| formula | system | method | remark | ΔBE(Ta 4f7/2) vs. the substrate peak [eV] | Ta 4f7/2 initial-state shift vs. the substrate line [eV] | final-state term of ΔEB(Ta 4f7/2) relative to the substrate peak [eV] |
|---|---|---|---|---|---|---|
| distorted cubic TaN(100) without adsorbates | surface Ta atom (bonded to 5 N, and to C of the adsorbate; 0.5 Å below the adsorbate-free surface's top heavy atom; one of 4 alike) beside intact adsorbed MgCp2, adsorbed at an areal density of 0.65/nm² | r2SCAN ΔSCF on r2SCAN+rVV10 geometries | its lab check passed, but had no case like this; the thin slab distorts; the surface is metastable, as it has a lower form; partly dissociated, with a bond stretched by over 18%; the slab is probably too thin, so it may be 0.4 eV off | -0.27 | -0.40 | 0.13 |